First-principles data

Q: What does r²SCAN give for WCo3Al2 (P4/mmm) (+0.75% biaxial strain in the (001) plane)?
A: The electronic DOS in a window of about ±0.2 eV centered on the Fermi energy is 0.416 states/eV per atom, the E_strained − E_unstrained is 1.739 meV per atom and the average in-plane normal stress (+ tensile, − compressive) is 3.135 GPa.

Task: estimate the LDA result for TiPtS3Se (P3m1).
Answer: electronic DOS in a window of about ±0.2 eV centered on the Fermi energy 0.316 states/eV per atom

Task: estimate the PBEsol+D3(BJ) result for NaScOsH6 (F-43m, #216).
Answer: frequency of the lowest Γ-point optical mode (negative values denote imaginary frequencies) 191.3 cm-1, mean electronic dielectric constant ε∞ 6.516, zero-frequency electronic refractive index (directional average) 2.553 and linear birefringence (e-ray index minus o-ray index) 0.000

Task: estimate the LDA result for NbIrCoAl (F-43m) (remark: doubtful: the smearing may have much effect on the result).
Answer: maximum spin magnetic moment on a single atom 1.176 μ_B